Computed values

* a-HfO₂ with a surface OH coverage of 6.7 per nm², H2O adsorbed on a full inhibitor layer of pivalic acid (bound by tBuCOOH + OH* → C5H9O2* + H2O; 3.3 per nm²), 1.19 nm² supercell: r²SCAN+rVV10 (remark: includes a rearrangement of the surface; one patch of a glass that a learned potential made) dipole moment change per cell upon adsorption (positive end outward = positive) 0.00 e Å, ΔE_ZPE of adsorption 0.10 eV, entropy change upon adsorption within the harmonic approximation, T = 250 °C, p = 1 bar -157 J/(mol K)